Compound	Space group	Method	Remark	Energy of mixing ΔE$_{mix}$ (reference states: FePtNi and FePtPd, both in space group Cm) [meV/atom]
PdNi$_3$Pt$_4$Fe$_4$	P1, No. 1	DFT-PBEsol	doubtful: it includes the strain energy of another functional's geometry	5.253